{"compound": "amorphous SiO₂ surface with OH at an areal density of 4.1 nm⁻²", "system": "Si atom (in a molecule with no bond to the surface; bonded to 3 O and C) of intact adsorbed (3-aminopropyl)triethoxysilane, surface coverage 0.69 nm⁻²", "method": "HSE06 ΔSCF on r²SCAN+rVV10 geometries", "remark": "not checked against measurements; one small patch, and a learned potential made the glass; the surface is metastable, as it has a lower form", "core-level Si 2p3/2 binding-energy shift (relative to Si bonded to 3 O and C in gaseous APTES) [eV]": 0.78}